Computed values

crystal	space group	functional	remark	energy of mixing from Sr2AlNbO6 and Ca2AlNbO6 in the Fm-3m structure [meV/atom]
SrCaAlNbO₆	F4̄3m	PBEsol	doubtful: the cell and its end members may not have kept one structure	2.619